Compound	Symmetry	Theory	Remark	Result
BeB12H10	C2/c, monoclinic	r²SCAN+rVV10	-	hole self-trapping energy 0.20 eV; depth of the in-gap state of the self-trapped hole 0.43 eV
BN	Fmm2	r²SCAN+rVV10	no self-trapped carrier was found	hole self-trapping energy 0.00 eV
rubidium hexafluorohafnate (Rb2HfF6)	P-3m1, trigonal	DFT-r2SCAN	-	hole self-trapping energy 1.91 eV; depth of the in-gap state of the self-trapped hole 4.82 eV
normal spinel magnesium aluminate	-	DFT-r2SCAN	-	hole self-trapping energy 0.67 eV; depth of the in-gap state of the self-trapped hole 2.09 eV
KBBF (KBe2(BO3)F2)	R32, rhombohedral	DFT-r2SCAN	-	hole self-trapping energy 1.17 eV; depth of the in-gap state of the self-trapped hole 3.39 eV
Na2(NO2)(NO3)	C2, monoclinic	DFT-r2SCAN	-	hole self-trapping energy 1.70 eV; depth of the in-gap state of the self-trapped hole 3.30 eV
YMg5Zn14O(OH)20F19	P1, triclinic	DFT-r2SCAN	-	hole self-trapping energy 1.31 eV; depth of the in-gap state of the self-trapped hole 2.79 eV
LiTaWO6	P42nm, tetragonal	DFT-r2SCAN	-	hole self-trapping energy 0.59 eV; depth of the in-gap state of the self-trapped hole 1.64 eV